First-principles data

r²SCAN with semicore states gives an O atom (bonded to 2 In, 1 Ga and 1 Zn at 1.89 to 2.24 Å) in a-InGaZnO<sub>4</sub> (cooling rate 270 K/ps) (defect-free, quenched sample 8) (remark: such values missed their lab check; a learned potential made the glass) a C_Q(¹⁷O) of -3.18 MHz.

LAK on r²SCAN geometries predicts that an O atom (bonded to 1 In and 2 Ga; 3.15 Å from the defect) at an O vacancy holding one H (charge -1; as H on metal; the missing O was bonded to 2 In, 1 Ga and 1 Zn; nearest metals Ga at 1.8 Å, In at 1.9 Å, Zn at 2.6 Å, In at 3.0 Å and Ga at 3.6 Å) in amorphous In-Ga-Zn oxide (In:Ga:Zn = 1:3:2) (remark: such values missed their lab check; a learned potential made the glass; it may ionize in a larger cell; metals trap two of the electrons, and in HSE06 such forms are almost never as stable as charge +1) has a C_Q(¹⁷O) of 3.68 MHz.

LAK on r²SCAN geometries gives an O atom (bonded to 1 In, 1 Ga and 2 Zn at 1.94 to 2.11 Å) in amorphous In-Ga-Zn-O (In:Ga:Zn = 1:1:4) (defect-free, quenched sample 1) (remark: such values missed their lab check; a learned potential made the glass) a C_Q(¹⁷O) of 2.53 MHz.

r2SCAN gives an O atom (bonded to 3 In; 3.86 Å from the defect) at interstitial H (charge -1; as H on metal; nearest metals In at 1.9 Å, In at 1.9 Å, In at 2.7 Å, In at 2.7 Å and In at 3.4 Å) in In<sub>2</sub>O<sub>3</sub> with an amorphous structure (remark: such values missed their lab check; a learned potential made the glass; usually not the lowest form at this charge; includes a lasting rearrangement of the glass) a C_Q(¹⁷O) of 4.59 MHz and an asymmetry η<sub>Q</sub> of the quadrupole coupling tensor of 0.46.

LAK on r²SCAN geometries gives an O atom (bonded to 3 In; 3.73 Å from the defect) at interstitial H (charge +1; as a hydroxyl; nearest metals Ga at 2.4 Å, Zn at 2.5 Å, In at 2.5 Å, Zn at 2.7 Å and In at 2.7 Å) in amorphous In-Ga-Zn-O (In:Ga:Zn = 4:2:3) (remark: such values missed their lab check; a learned potential made the glass) a C_Q(¹⁷O) of 5.37 MHz.

HSE06 on r²SCAN geometries gives an O atom (bonded to 2 In and 1 Zn; 3.19 Å from the defect) at an O vacancy holding one H (charge +1; as H on metal; the missing O was bonded to 3 In; nearest metals In at 2.0 Å, In at 2.1 Å, In at 2.8 Å, In at 3.3 Å and In at 3.7 Å) in amorphous In-Zn mixed oxide with a molar In-to-Zn ratio of 2:1 (remark: such values missed their lab check; a learned potential made the glass) a C_Q(¹⁷O) of 5.41 MHz.

r2SCAN predicts that an O atom (bonded to 1 In and 2 Ga; 2.87 Å from the defect) at an O vacancy holding two H (charge 0; as two H on metals; the missing O was bonded to 2 In and 1 Ga; nearest metals Ga at 1.9 Å, In at 2.1 Å, In at 2.2 Å, Ga at 3.6 Å and In at 3.7 Å) in amorphous In-Ga mixed oxide with a molar In-to-Ga ratio of 1:1 (remark: such values missed their lab check; a learned potential made the glass) has a C_Q(¹⁷O) of 5.59 MHz and an asymmetry η<sub>Q</sub> of the quadrupole coupling tensor of 0.22.

HSE06 on r²SCAN geometries gives an O atom (bonded to 2 Ga and 1 Zn; 2.71 Å from the defect) at an O vacancy (charge 0; the missing O was bonded to 3 Ga; nearest metals Ga at 1.6 Å, Ga at 1.6 Å, Ga at 2.4 Å, Ga at 3.2 Å and Zn at 3.4 Å) in amorphous In-Ga-Zn-O (In:Ga:Zn = 1:2:1) (remark: such values missed their lab check; a learned potential made the glass) a C_Q(¹⁷O) of 5.77 MHz.

LAK on r²SCAN geometries predicts that an O atom (bonded to 1 Ga and 3 Zn at 1.85 to 2.08 Å) in amorphous Ga-Zn mixed oxide with a molar Ga-to-Zn ratio of 5:1 (defect-free, quenched sample 1) (remark: such values missed their lab check; a learned potential made the glass) has a C_Q(¹⁷O) of 2.70 MHz.

LAK on r²SCAN geometries gives an O atom (bonded to 1 In and 3 Zn; 3.13 Å from the defect) at an O vacancy holding one H (charge +1; as H on metal; the missing O was bonded to 1 In and 3 Zn; nearest metals Zn at 1.9 Å, Zn at 2.0 Å, In at 2.3 Å, Zn at 2.4 Å and Zn at 3.1 Å) in amorphous In-Zn mixed oxide with a molar In-to-Zn ratio of 1:3 (remark: such values missed their lab check; a learned potential made the glass) a C_Q(¹⁷O) of -1.30 MHz.

r2SCAN predicts that an O atom (bonded to 2 In and 1 Zn; 3.55 Å from the defect) at interstitial H (charge -1; as a hydroxyl; nearest metals Ga at 2.4 Å, In at 2.8 Å, In at 2.9 Å, In at 3.1 Å and Ga at 3.1 Å) in amorphous In-Ga-Zn-O (In:Ga:Zn = 3:2:1) (remark: such values missed their lab check; a learned potential made the glass; metals trap two of the electrons, and in HSE06 such forms are almost never as stable as charge +1; includes a lasting rearrangement of the glass) has a C_Q(¹⁷O) of 3.82 MHz and an asymmetry η<sub>Q</sub> of the quadrupole coupling tensor of 0.09.

LAK on r²SCAN geometries gives an O atom (neighbours Ga at 1.85 Å (which has 4 O), Zn at 1.97 Å (4 O), In at 2.11 Å (5 O), Zn at 2.46 Å (3 O); 3.19 Å from the defect) at an O vacancy (charge 0; the missing O was bonded to 2 In and 2 Zn; nearest metals Zn at 1.7 Å, Zn at 1.8 Å, In at 2.4 Å, In at 2.7 Å and Zn at 2.7 Å) in amorphous In-Ga-Zn-O (In:Ga:Zn = 5:1:3) (remark: such values missed their lab check; a learned potential made the glass) a C_Q(¹⁷O) of 4.11 MHz and an asymmetry η<sub>Q</sub> of the quadrupole coupling tensor of 0.23.

HSE06 on r²SCAN geometries predicts that an O atom (bonded to 3 Ga; to 4 Ga without the defect; 2.69 Å from the defect) at an O vacancy (charge +2; the missing O was bonded to 4 Ga; nearest metals Ga at 1.9 Å, Ga at 2.1 Å, Ga at 2.4 Å, Ga at 2.6 Å and Ga at 3.1 Å) in Ga<sub>2</sub>O<sub>3</sub> with an amorphous structure (remark: such values missed their lab check; a learned potential made the glass) has a C_Q(¹⁷O) of 5.53 MHz.

HSE06 on r²SCAN geometries predicts that an O atom (bonded to 1 In and 3 Zn; 3.37 Å from the defect) at interstitial H (charge -1; as H on metal; nearest metals Zn at 1.7 Å, Ga at 1.7 Å, Zn at 2.9 Å, Zn at 3.0 Å and In at 3.3 Å) in amorphous In-Ga-Zn-O (In:Ga:Zn = 1:1:2) (remark: such values missed their lab check; a learned potential made the glass; usually not the lowest form at this charge; includes a lasting rearrangement of the glass; the sign means little, as η is near 1) has a C_Q(¹⁷O) of 2.08 MHz.

HSE06 on r²SCAN geometries predicts that an O atom (bonded to 1 Ga and 3 Zn at 1.84 to 2.39 Å) in amorphous In-Ga-Zn-O (In:Ga:Zn = 1:3:6) (defect-free, quenched sample 1) (remark: such values missed their lab check; a learned potential made the glass) has a C_Q(¹⁷O) of 3.62 MHz.

HSE06 on r²SCAN geometries predicts that an O atom (bonded to 3 In and 1 Zn; 3.03 Å from the defect) at an O vacancy holding one H (charge +1; as H on metal; the missing O was bonded to 2 In, 1 Ga and 1 Zn; nearest metals Ga at 1.9 Å, In at 2.4 Å, In at 2.5 Å, Zn at 2.6 Å and In at 3.4 Å) in amorphous In-Ga-Zn-O (In:Ga:Zn = 3:1:1) (remark: such values missed their lab check; a learned potential made the glass) has a C_Q(¹⁷O) of -2.56 MHz.